Simulation summary

| Crystal | Symmetry | Theory | Energy of formation [eV per atom] |
|---|---|---|---|
| SrMn2NiAs2 | P2/c | r2SCAN meta-GGA | -0.6 |
| Cs2KYF6 | Fm-3m | r2SCAN meta-GGA | -3.6 |